HISS predicts that interstitial H near the interface of amorphous La2O3 on amorphous HfO2 (5.2 Å into the amorphous HfO2 from interface 1, bonded to 1 O at charge +1, bonded to 3 Hf at charge -1) (remark: one site in one model; the same calculation in HSE06 missed its lab check) has an Et − Ev (+1/-1), a-La2O3 of 3.46 eV.
TASK predicts that an O vacancy near the interface of amorphous La2O3 on amorphous SiO2 (4.0 Å into the amorphous La2O3 from interface 2, at a site bonded to 4 La) (remark: one site in one model; the defect moves or rebonds away from this site; not converged with the cell's size; a lower structure may be missing; the same calculation in HSE06 missed its lab check) has an Et − Ev (+2/0), a-La2O3 of 3.80 eV.